Simulation summary

We ran PBE+D3(BJ) on PbCd2I6 [R3m] and found that its formation energy is -0.88 eV/atom. We ran r2SCAN on CrTaC2 [P4/mmm] and found that its formation energy is -0.36 eV/atom.